At the r2SCAN+U level, trigonal Cs3Li2PuBr8 (P-3m1) shows an atomic volume of 38.6 A^3/atom.

According to r²SCAN, monoclinic Ti4AuSi4 (C2/m) has a 400–700 nm absorption cross section per volume of a sphere in water in the small-particle limit of 15 μm²/μm³ and a 700–1350 nm absorption cross section per volume of a sphere in water in the small-particle limit of 5.2 μm²/μm³.